[Boltzmann transport at a constant relaxation time (r²SCAN's bands fitted to HSE06's, with spin-orbit coupling)] Ba2TiSnO6 in Fm-3m, temperature: 600, bands: hse06, doping: 21: p-type Seebeck coefficient S (CRTA, p = 10²¹ cm⁻³, T = 600 K) = 217 μV/K, hole conductivity effective mass at p = 10²¹ cm⁻³ and 600 K = 2.05 mₑ, Nv*K* (p = 10²¹ cm⁻³, T = 600 K) = 4.4, maximum p-type power factor at 600 K (τ = 10 fs) = 64.4 μW/(cm K²), best-axis power factor S²σ at optimal hole doping at 600 K for a relaxation time of 10 fs = 64.4 μW/(cm K²), ratio of the maximum p-type power factor along the best axis to the worst-axis power factor at the same carrier concentration and 600 K = 1.0
[a constant relaxation time in r²SCAN with spin-orbit coupling] BaSiH6 in R-3m, temperature: 600, doping: 21: p-type Seebeck coefficient S (CRTA, p = 10²¹ cm⁻³, T = 600 K) = 119 μV/K
[Boltzmann transport at a constant relaxation time (r²SCAN's bands fitted to HSE06's, with spin-orbit coupling)] Mg₂RuH₄ (magnesium ruthenium hydride) in #63, temperature: 600, bands: hse06, doping: 21: p-type Seebeck coefficient S (CRTA, p = 10²¹ cm⁻³, T = 600 K) = 52 μV/K, hole conductivity effective mass at p = 10²¹ cm⁻³ and 600 K = 0.80 mₑ, Nv*K* (p = 10²¹ cm⁻³, T = 600 K) = 1.1, maximum p-type power factor at 600 K (τ = 10 fs) = 9.7 μW/(cm K²), best-axis power factor S²σ at optimal hole doping at 600 K for a relaxation time of 10 fs = 19.4 μW/(cm K²), ratio of the maximum p-type power factor along the best axis to the worst-axis power factor at the same carrier concentration and 600 K = 5.1
[Boltzmann transport at a constant relaxation time (r²SCAN's bands fitted to HSE06's, with spin-orbit coupling)] barium aluminum niobate in #164, temperature: 600, bands: hse06, doping: 21: p-type Seebeck coefficient S (CRTA, p = 10²¹ cm⁻³, T = 600 K) = 183 μV/K, hole conductivity effective mass at p = 10²¹ cm⁻³ and 600 K = 4.59 mₑ, Nv*K* (p = 10²¹ cm⁻³, T = 600 K) = 0.9, maximum p-type power factor at 600 K (τ = 10 fs) = 20.7 μW/(cm K²), best-axis power factor S²σ at optimal hole doping at 600 K for a relaxation time of 10 fs = 27.1 μW/(cm K²), ratio of the maximum p-type power factor along the best axis to the worst-axis power factor at the same carrier concentration and 600 K = 3.3
[Boltzmann transport at a constant relaxation time (r²SCAN's bands fitted to HSE06's, with spin-orbit coupling)] Li₂MgH₄ (lithium magnesium hydride) in #65, temperature: 600, bands: hse06, doping: 21: p-type Seebeck coefficient S (CRTA, p = 10²¹ cm⁻³, T = 600 K) = 202 μV/K, hole conductivity effective mass at p = 10²¹ cm⁻³ and 600 K = 1.35 mₑ, Nv*K* (p = 10²¹ cm⁻³, T = 600 K) = 6.9, maximum p-type power factor at 600 K (τ = 10 fs) = 85.5 μW/(cm K²), best-axis power factor S²σ at optimal hole doping at 600 K for a relaxation time of 10 fs = 105.9 μW/(cm K²), ratio of the maximum p-type power factor along the best axis to the worst-axis power factor at the same carrier concentration and 600 K = 1.5